zircon (ZrSiO₄), point defect V_{Si}, net spin 1 μB at charge -1 and 0 μB at charge -2, in a metastable form at charge -2; HSE06 + one-dimensional multiphonon theory (remark: one charge is never the lowest (negative U); one vibration describes it poorly; from an extrapolated curve; other routes probably dominate; such values missed their lab check badly, and real capture can be far faster); direct multiphonon capture cross-section at 300 K (hole capture at charge -2): 3.4e-21 cm²; direct multiphonon capture cross-section at 150 K (hole capture at charge -2): 1.8e-21 cm²; direct multiphonon capture cross-section at 450 K (hole capture at charge -2): 9.7e-21 cm²; direct multiphonon capture coefficient at 300 K (hole capture at charge -2): 2e-14 cm³/s; activation energy of the capture cross-section near 300 K (hole capture at charge -2): 0.05 eV
amorphous SiO₂ with a surface OH density of 4.1 nm⁻², reaction O-H* + O-BH2* → (O)2BH* + H2 (later ligand exchange; following O-H* + BH3 → O-BH2* + H2; the grafted B is bonded to one O and one OH of the surface), 1.45 nm² cell; transition-state theory on rev-vdW-DF2//r²SCAN+rVV10 (remark: r2SCAN+rVV10 missed its lab check on barriers; one patch of a glass that a learned potential made); log10 of the rate constant of crossing the barrier in s⁻¹ (100 °C): 1.4; log10 of the rate constant of crossing the barrier in s⁻¹ (200 °C): 3.8; log10 of the rate constant of crossing the barrier in s⁻¹ (300 °C): 5.4; log10 of the rate constant of crossing the barrier in s⁻¹ (400 °C): 6.5
monoclinic HfO2 (P21/c), F on O's site next to Y on Hf's site, charge +1, spin 1/2, on the O site with 3 Hf at a mean 2.08 Å, about C1 symmetry, nucleus: O with 3 Hf at 2.06 to 2.17 Å, 2.51 Å from the atom with the most spin; DD-PBE0 on HSE06 geometries; isotropic ¹⁷O hyperfine coupling a: -28.3 MHz; axial ¹⁷O hyperfine coupling b (A∥ = a + 2b): -30.7 MHz; quadrupole coupling eQVzz/h of ¹⁷O: -3.03 MHz; net spin on the atom (in its Voronoi cell): 0.187 electrons
Si (Fd-3m), interstitial manganese atom at a 90° Shockley partial dislocation, Burgers vector 1/6⟨112⟩, line along ⟨110⟩, glide plane (111), core structure: glide set, with the double-period reconstruction, one defect per 15.4 Å of line; DFT-r2SCAN (remark: this method missed its lab check); binding energy to the dislocation (positive if they attract, charge +1): 0.33 eV; binding energy to the dislocation (positive if they attract, charge +2): 0.28 eV; binding energy to the dislocation (positive if they attract, charge 0): 0.26 eV
hydroxylated α-Al₂O₃(1-102) (4.1 nm⁻² terminal OH, 4.1 nm⁻² bridging OH), etch step *Al + *OH + HCl(g) → *Al-Cl + H2O(g) (HCl turning OH into H2O), 1.22 nm² cell; r²SCAN+rVV10 (remark: not checked against measurements; a better way to the gas may need less; no saddle was found); overall barrier (largest rise from any state to a later one, desorption included): 1.68 eV
monoclinic HfO₂(001)/amorphous SiO₂ stack, O atom (bonded to 1 Si at 1.59 Å and 1 Hf at 1.96 Å with an angle of 154°; 3.2 Å from the defect's centre; 1.5 Å into the amorphous SiO2 from the interface) at an O vacancy with added 2 H (charge 0; 1.2 Å into the monoclinic HfO2 from the interface) in a stack; r²SCAN ΔSCF on HSE06 geometries (remark: atoms' shifts narrowly missed their lab check; one small model of the interface); core-level O 1s binding-energy shift (relative to the same atom without the defect): 0.10 eV
HfO₂-on-silicon system with (001) substrate orientation, O vacancy (charge 0; 3.2 Å into the amorphous HfO2 from the interface; nearest its centre are Hf at 2.1 Å, Hf at 2.1 Å and Hf at 2.3 Å) in a stack; PBEsol on HSE06 geometries (remark: atoms' shifts narrowly missed their lab check; one small model of the interface); initial-state Hf 4f binding-energy shift caused by the defect (one atom 2.1 Å from the defect's centre, the lower in value of 2 sorts there): -0.08 eV; initial-state Hf 4f binding-energy shift caused by the defect (one atom 2.1 Å from the defect's centre, the higher in value of 2 sorts there): 0.01 eV; initial-state Hf 4f binding-energy shift caused by the defect (one atom 2.3 Å from the defect's centre): -0.12 eV; initial-state O 1s binding-energy shift caused by the defect (one atom 2.5 Å from the defect's centre): 0.10 eV; initial-state O 1s binding-energy shift caused by the defect (one atom 2.7 Å from the defect's centre): 0.15 eV; initial-state O 1s binding-energy shift caused by the defect (mean over 3 atoms 2.9 Å from the defect's centre, the lower in value of 2 sorts there): 0.06 eV
amorphous InGaZnO4 of low density (5.53 g/cm³), O atom (bonded to 4 In; 3.60 Å from the defect) at an O vacancy with one H 2.6 Å away (charge -1; as H on metal; the missing O was bonded to 2 In and 1 Zn; the metals nearest to the vacant site are In at 1.5 Å, In at 1.9 Å, Zn at 3.3 Å, Zn at 3.4 Å and Zn at 3.5 Å); HSE06 on r²SCAN geometries (remark: such values missed their lab check; a learned potential made the glass; the structure isn't a minimum in HSE06; metals trap two of the electrons, and in HSE06 such forms are almost never as stable as charge +1); quadrupole coupling C_Q of ¹⁷O: 2.29 MHz
Ta5N6 (P63/mcm), Ir migration by the interstitial mechanism; DFT-r2SCAN; Bader charge of Ir (at the transition state): -0.08 e; magnetic moment of Ir (at the transition state): 0 μB; relaxation volume (at the transition state): 24.2 Å³; shortest Ir-N distance (at the transition state): 1.92 Å; shortest Ir-Ta distance (at the transition state): 2.44 Å
tBuNH2 adsorbed on bare monoclinic ZrO2(-111), coverage 0.75 per nm², intact; r²SCAN+rVV10; deformation energy of the surface: 0.30 eV; deformation energy of the adsorbate: 0.07 eV; interaction energy of the deformed adsorbate and surface: -2.01 eV; nonlocal dispersion term of the adsorption energy: -0.42 eV
intermediate of the gas-phase addition MoO2(acac)2 + NH3 → Mo(NH2O)(acac)2(OH), singlet, whose only reacting bonds are the old H-N and the new N-O; acac: acetylacetonate; r²SCAN-D4//ωB97X-D3(BJ) (remark: not checked against measurements); enthalpy at 298 K relative to the separated reactants: 268.7 kJ/mol
amorphous In-Zn-O with In:Zn = 1:5, O atom (bonded to 4 Zn at 1.91 to 1.98 Å), defect-free, quenched sample 3; HSE06 on r²SCAN geometries (remark: such values missed their lab check; a learned potential made the glass); quadrupole coupling C_Q of ¹⁷O: 1.65 MHz
amorphous Ga-Zn oxide (Ga:Zn = 1:5), O atom (bonded to 2 Ga and 2 Zn at 1.82 to 2.50 Å), defect-free, quenched sample 7; HSE06 on r²SCAN geometries (remark: such values missed their lab check; a learned potential made the glass; the sign means little, as η is near 1); quadrupole coupling C_Q of ¹⁷O: -3.59 MHz
bare rutile SnO2(110), ordered monolayer of the phosphonic acid C11H25O4P (R-PO(OH)2 → RPO3H* + H*, R = 11-hydroxyundecyl, H* on a surface anion); optB88-vdW on rev-vdW-DF2 geometries (remark: this kind of calculation missed its lab check; sensitive to the slab's thickness; at one density or more, not every molecule is bonded to the surface; at one density or more, a proton has passed between the heads, so the equation gives their average form; at one density or more, protons moved, so the layer isn't quite the equation's product); packing density with the lowest energy per molecule (out of 2.33, 3.11 and 4.66): 2.33 molecules/nm²
the aqueous cleavage of the Ti-O bond of Ti(OH)3-OSi(OH)3 (a cluster model of a silicate of Ti) by H3PO4, 3 further explicit waters, etchant at 1 mol/L, an alternative to the lowest path found, a path on which the metal first binds the new group; PBE0-D3(BJ)/SMD//B3LYP-D4 (remark: this method missed its lab check; the metal has fewer neighbors than in many solids, so may react far more easily than its film; the metal may hold too few waters; ωB97M-V's barriers on metals are below measured ones; forms with a further bridge, which can be much lower, were left out); Gibbs energy barrier at 25 °C (largest rise from the reactants or any minimum reached first): 46.0 kJ/mol
SiClN(CH₃)₂* → SiN(CH₃)₂* + Cl* on the Sc/Si-terminated ScSi(010) surface (lattice constants c < a < b); RPBE//rev-vdW-DF2 (remark: the saddle is mainly another motion than the bond's breaking); activation barrier from the adsorbed reactant: 0.02 eV